Calculated properties

We ran r2SCAN meta-GGA on orthorhombic Hf$_3$HgN (Cmcm, no. 63) and found that its atomic volume is 17.4 Å^3/atom.
When the (102) facet of monoclinic Ba$_6$Si$_2$O (P2$_1$/c, no. 14) is calculated with r2SCAN meta-GGA, the surface energy per unit area is 0.42 J/m².